Relaxed structures from a DFT study of the aqueous cleavage of the Si-O bond of Si(OH)3-OAs(OH)2 (a cluster model of arsenic-doped oxide) by HF2⁻ with NH4⁺; 3 further explicit waters, its parts already together

They can include metastable forms and fragments. Learned potentials proposed many of the starting structures.

The reactants' complex (1 As, 2 F, 16 H, 1 N, 9 O and 1 Si atoms, singlet), relaxed in B3LYP-D4 in a continuum of water:
30
pbc="F F F"
O -1.564 -1.653 1.629
As -0.448 -2.898 0.863
O -1.389 -3.069 -0.644
O 0.762 -1.731 0.177
Si 1.859 -0.597 0.578
O 1.242 0.534 1.595
O 2.434 0.065 -0.79
O 3.062 -1.351 1.403
F 0.831 0.294 -2.755
F -0.552 2.107 0.627
N 0.234 2.729 -1.876
O -2.136 0.344 0.108
O -0.265 -0.461 3.683
O -1.41 -0.725 -2.126
H -1.157 -1.306 2.471
H -1.398 -2.24 -1.189
H 0.578 1.187 1.226
H 1.818 0.13 -1.584
H 3.737 -0.81 1.839
H -1.466 1.125 0.34
H 0.476 1.795 -2.311
H -0.067 2.567 -0.883
H 1.053 3.344 -1.895
H -0.524 3.176 -2.401
H -1.931 -0.433 0.743
H -1.891 -0.008 -0.816
H 0.267 -1.043 4.247
H 0.373 -0.067 3.042
H -2.008 -0.657 -2.885
H -0.519 -0.348 -2.418

The products' complex (1 As, 2 F, 16 H, 1 N, 9 O and 1 Si atoms, singlet), relaxed in B3LYP-D4 in a continuum of water:
30
pbc="F F F"
O -1.524 -1.422 0.384
As -0.776 -1.987 1.933
O 0.227 -3.355 1.241
O 0.631 -0.866 2.047
Si 0.303 2.538 0.949
O 0.052 1.73 2.333
O -0.993 2.489 -0.037
O 1.659 2.138 0.163
F 2.131 -0.367 -0.036
F 0.498 4.082 1.367
N -0.574 1.488 -2.64
O 2.766 -3.004 0.06
O 0.222 -0.991 -1.646
O -2.972 0.879 0.538
H -0.877 -1.319 -0.368
H -0.279 -4.185 1.267
H 0.223 0.748 2.32
H -1.785 1.923 0.23
H 1.886 1.165 0.054
H 1.197 -0.788 1.226
H -1.425 1.461 -3.211
H 0.164 1.975 -3.159
H -0.764 1.985 -1.741
H -0.266 0.514 -2.406
H 1.908 -3.252 0.464
H 2.684 -2.029 -0.023
H 1.028 -0.78 -1.093
H 0.457 -1.76 -2.187
H -3.31 0.974 1.442
H -2.492 0.011 0.528

An intermediate (1 As, 2 F, 16 H, 1 N, 9 O and 1 Si atoms, singlet), relaxed in B3LYP-D4 in a continuum of water:
30
pbc="F F F"
O 0.358 -0.787 -2.209
As -0.358 -2.061 -1.135
O -2.027 -1.578 -1.69
O -0.446 -1.107 0.396
Si 0.608 -1.036 1.682
O 1.523 0.365 1.852
O -0.75 -0.379 2.683
O 0.761 -2.268 2.802
F 1.909 -1.721 0.743
F -2.335 1.207 1.992
N -2.593 1.062 -0.739
O 2.352 1.831 -0.383
O 3 -0.613 -1.534
O -0.079 1.864 -1.813
H 1.347 -0.779 -2.087
H -2.658 -2.285 -1.471
H 1.101 1.043 2.4
H -0.591 -0.323 3.636
H 1.494 -2.872 2.614
H -1.573 0.462 2.321
H -2.539 0.069 -1.046
H -2.556 1.114 0.302
H -1.763 1.549 -1.136
H -3.455 1.493 -1.084
H 1.513 1.97 -0.874
H 2.078 1.342 0.426
H 2.901 0.319 -1.223
H 2.8 -1.123 -0.724
H -0.069 2.337 -2.659
H 0.048 0.906 -2.04

An intermediate (1 As, 2 F, 16 H, 1 N, 9 O and 1 Si atoms, singlet), relaxed in B3LYP-D4 in a continuum of water:
30
pbc="F F F"
O -1.961 -1.244 -1.03
As -0.998 -1.771 0.388
O -2.099 -1.341 1.722
O 0.067 -0.188 0.443
Si 1.223 0.365 1.75
O 1.076 -1.167 2.386
O 0.129 1.576 2.127
O 2.334 0.655 0.527
F 2.314 0.866 2.968
F -2.95 1.103 -0.909
N 2.228 -1.212 -1.574
O -2.611 1.281 1.673
O -0.134 -0.684 -3.011
O -0.46 1.59 -1.345
H -2.403 -0.333 -0.941
H -2.362 -0.371 1.724
H 1.568 -1.322 3.204
H 0.418 2.173 2.833
H 3.185 1.008 0.825
H -1.454 1.53 -1.255
H 3.063 -1.225 -2.168
H 2.129 -2.127 -1.12
H 1.378 -1.028 -2.158
H 2.324 -0.477 -0.836
H -1.661 1.499 1.802
H -2.759 1.309 0.69
H -0.321 -1.065 -3.881
H -0.855 -0.992 -2.408
H -0.145 0.516 -0.274
H -0.263 1.079 -2.154
